Calculated properties

MS-B86bl gives Sc3NiZn2 (P-3m1, no. 164) (keeping the Sc3PtZn2 lattice) a near-Fermi-level density of states (DOS, window half-width ≈ 0.2 eV) of 0.684 states/eV per atom.